Computed values

Formula & Functional & W-I distance (new bond, first product) [Å] & Mayer bond order of the first product's new tungsten–iodine bond & W Hirshfeld charge (first product) [e] & Length of the newly formed H–Cl bond in the second product [Å] & H-Cl Mayer BO (bond formed, product 2) \\
\hline
gas-phase proton-transfer reaction WCl$_4$I$_2$ + HI → WCl$_3$I$_3$ + HCl & ωB97X-D3(BJ) & 2.70 & 1.08 & 0.42 & 1.28 & 0.99 \\